Computed values

the (10-10) 2H-SiC surface (13.3 Å film, hydrogen-capped) was studied in GGA-PBEsol, where its ionization potential (IP) equals 4.9 eV.
Within GGA-PBEsol, LaY3O6 [Cm] is found to have a V/N of 14 Å3/atom.
Within vdW-DF-cx, the (11-20) ordered TiSe0.5S0.5 surface [P-6m2] (6.6 Å film) (remark: doubtful: it includes the strain energy of another functional's geometry) is found to have a specific surface energy of 1.4 J/m².
The Li_i⁰ defect in Al3 B1 N4 [P-42m] (under +2.4% of biaxial strain in the (001) plane, 32-atom cell) was studied in GGA-PBEsol, where its maximum change in position of a host atom equals 0.813 Å.
Within revPBE, Sn substituting for Al in D019 YAl3 [P63/mmc] (1 in 18) is found to have a N(E) within ~0.4 eV of EF of 0.290 states/eV per atom.
A sheet of CdBrI [P3m1] (4 layers) was studied in r2SCAN+rVV10, where its calculated energy gap equals 2.1 eV.
the (111) L12 Fe3Ga surface (4.2 Å film) was studied in GGA-PBE (remark: doubtful), where its electron spin polarization in an energy window around EF equals -73.30 %.
Within PET-OMAD-S (machine-learned potential), Ag2 Na2 S1 Se1 [P4mm] is found to have a highest Gamma-point phonon wavenumber of the calculated cell of 209.6 1/cm.